La2Au2Ga [P4/mbm], (100) surface, 3.9 Å film
functional: GGA-PBEsol
electron work function: 3.39 eV

tetragonal Rh2PdSi2 [P4/mbm], (100) face, 13.8 Å film
functional: r2SCAN+D3(BJ)-ATM
electron work function: 4.78 eV

orthorhombic SnSeTe [Pnma], (110) face, 7.8 Å film
functional: PBEsol+D3
electron work function: 4.59 eV

tetragonal Ta4FeRh [P4/mcc], (101) face, 7.8 Å film
functional: optB86b-vdW
electron work function: 4.49 eV